Formula; Space group; System; Theory; Remark; Result
NaBr·H2O; Pmma; -; r²SCAN+rVV10; -; magnetic moment per atom 0.00 μB per atom
EuAu2Al2; P4/nmm; -; r2SCAN meta-GGA; -; V/N 20.6 Å³/atom
AgAlP2Se6; C2; -; HSEsol; -; enthalpy of formation -0.41 eV per atom
RaBaPo2Te2; C2; -; r²SCAN+rVV10; -; calculated Eg^dir 1.25 eV
LiTiAu2Sn2; I-42d; -; r2SCAN meta-GGA; -; magnetic moment per atom 0.05 μB per atom
Ca2MnOsO6; P21/c; -; r2SCAN meta-GGA; -; magnetic moment per atom 0.10 μB per atom
Cs2KRhF6; Fm-3m; -; DD-r²SCANH with spin-orbit coupling; -; calculated band gap Eg 7.89 eV
Nb2In2Pb13S3; P-6m2; -; r2SCAN meta-GGA; -; "maximum directional plasma frequency ωp,max 6.90 eV; vF (rms) 9.04 10⁵ m/s; ρλ product 14.9 10⁻¹⁶ Ω m²; best-axis ρλ product 10.1 10⁻¹⁶ Ω m²; spin polarization P of the electric current (P < 0 for minority spin) 0.0 %"
Mn5O9; C2/m; -; r²SCAN+U; the magnetic order is undecided; magnetic moment per atom 0.79 μB per atom
K2PdH6; Fm-3m; start: HSE06; GW (G0W0@HSE06); -; calculated band gap Eg 6.27 eV
RbSc(SO4)2; P-3; -; evGW0 from r²SCAN; -; evGW0 direct band gap 9.47 eV
Ra3Ba2Zr3O11; P4/mmm; -; r2SCAN meta-GGA; -; V/N 16.9 Å³/atom